Computed values

formula; functional; reaction energy with a CF radical [eV]
(H3C)3Si-OH; ωB97M-V (Psi4, def2-TZVPD); -2.267